First-principles data

## InGa3Sb4 in Pm, #6
PET-MAD-S 1.6 (machine-learned potential) results
B0: 46 GPa

## TiAl2NbCo8 in R3m
MACE-MPA-0 (machine-learned potential) results
B0: 186 GPa

## hcp Al in P63/mmc, started as hcp
EAM (force field) results
B0: 82 GPa
measured: Al (Fm-3m): bulk modulus = 75.5 GPa (99.996% purity)

## PtCu6 in R-3m, #166
PET-OMat-S (machine-learned potential) results
B0: 154 GPa

## TaVO4 in Pmmm, #47
PET-OMat-S (machine-learned potential) results
B0: 196 GPa

## W3TaO8 in P2/m, #10
GGA-PBE results
B0: 278 GPa

## rock-salt AlAs in Fm-3m, #225
GGA-PBEsol results
B0: 90 GPa
measured: AlAs (zincblende, F-43m): bulk modulus = 77 GPa

## NaSbTe2 in P4/mmm, #123
PET-OMat-S (machine-learned potential) results
B0: 40 GPa